Calculated properties

Calculations on NiSbAs (P213) with r2SCAN+rVV10, harmonic yield a square root of the one-axis MSD of antimony atoms at 298 K from vdW-corrected r²SCAN of 0.0732 Å.